compound  symmetry  system  theory  remark  a_iso(⁸⁷Sr) [MHz]  dipolar hyperfine coupling constant T of ⁸⁷Sr (A∥ = a_iso + 2T) [MHz]
tetragonal SrTiO3  I4/mcm  Ru on Ti's site, charge +2, spin 1, about C1 symmetry, nucleus: Sr with 12 O at 2.65 to 2.86 Å, 3.4 Å from the atom with the most spin  r2SCAN on HSE06 geometries  some of the distortion may be the host's own; the isotropic part lacks core polarization  -1.24  -0.19